First-principles data

When SnSb in P4/mmm (+1.5% uniaxial strain along [110], other dimensions held) is calculated with PBEsol (remark: doubtful), the mean Fermi velocity is 11.31 10⁵ m/s.
When WRe in Pm-3m is calculated with PBE (remark: without LO-TO splitting), the highest zone-center phonon frequency is 90 cm-1.
We ran PBEsol on BiRuO3 in R3c and found that its density of states within about 0.2 eV of the Fermi level is 0.625 states/eV per atom.
When Ti2VCN2 in C2/m (atomic ordering with C2/m symmetry) is calculated with PET-MAD-S 1.6 (machine-learned potential), the shear modulus (Hill average) is 155.9 GPa, the Young's modulus (Hill average) is 392.2 GPa, the highest zone-centre vibration of the computed cell is 654.3 cm⁻¹, the energy relative to the Immm order is -12.18 meV/atom, the Poisson's ratio (Hill average) is 0.258 and the longitudinal speed of sound in a polycrystal is 9.339 km/s.
We ran PBE on YGaAl4N6 in P3m1 and found that its mean electron effective mass is 0.29 m_e.
When Li4AlGa3O8 in P1 ((001) plane strained biaxially by +2.4%) is calculated with r2SCAN, the longest distance from Al to its first shell of neighbours is 1.783 Å and the strain normal to the (001) plane is -1.736 %.
When TiSi2O6 in C222 ((001) plane strained biaxially by +1%) is calculated with PBE, the longest distance from Si to its first shell of neighbours is 1.636 Å and the strain normal to the (001) plane is -1.245 %.
When YIn4N5 in I4/m (+0.75% biaxial strain in the (001) plane) is calculated with GFN1-xTB (tight binding) (remark: doubtful: the cell isn't fully relaxed), the energy relative to the unstrained cell is 4.852 meV/atom and the mean in-plane stress, positive in tension is 13.32 GPa.